Calculated properties

substitutional Ir on the Al site at the 52.2° Σ75 (3 $\bar{4}$ 0)/(2 $\bar{1}$1 10) asymmetric grain boundary in CsCl-type IrAl, minimum-energy configuration among those tested, 2.98 antisite atoms/nm²
functional: PBEsol
remark: not checked against measurements
segregation energy from a substitutional site in bulk IrAl (negative if bound) (mean per antisite atom): -1.74 eV